Calculated properties

We ran rev-vdW-DF2 on the reaction TiNF* + H* → TiN* + HF* on N/Ti-terminated TiN(100) (remark: freeing the products takes more than this barrier; a reactant or product has no intact minimum) and found that its Ti-F distance in the transition state (breaking bond) is 3.66 Å, its F-H distance in the transition state (forming bond) is 0.99 Å, its magnitude of the transition state's imaginary frequency (rigid slab) is 64 cm-1, its net Bader charge on the adsorbate in the transition state is -0.22 e and its zero-point correction to the forward barrier is 0.09 eV.